DFT results

[HSE] interstitial H in amorphous In-Ga-Zn oxide (In:Ga:Zn = 2:3:1), 174-atom sample no. 6, Fermi level at the conduction band minimum, against ½H2 (remark: a learned potential made the glass; the activation energy is too high, to judge by measurements): E_f + E_m (lowest formation energy, long-range migration barrier), q = +1 = 0.39 eV
[HSE06 (relaxed in HSE06)] interstitial H in amorphous In2O3 (in cells of 150 atoms), realization no. 6 of the 150-atom cell, electron chemical potential at the CBM, atomic reference ½H₂ (remark: a learned potential made the glass; the activation energy is too high, to judge by measurements on In-Ga-Zn oxides): E_f + E_m (lowest formation energy, long-range migration barrier), q = +1 = -0.27 eV
[HSE06 (relaxed in HSE06)] hydrogen interstitial (H_i) in a-In-Ga-Zn-O with In:Ga:Zn = 10:1:1, realization no. 4 of the 177-atom cell, electron chemical potential at the CBM, atomic reference ½H₂ (remark: a learned potential made the glass; the activation energy is too high, to judge by measurements): E_f + E_m (lowest formation energy, long-range migration barrier), q = +1 = -0.15 eV